Simulation summary

LDA (VWN) run on ZrTi2NbO8 (P-1) finished: magnetization M = 0.00 μB per atom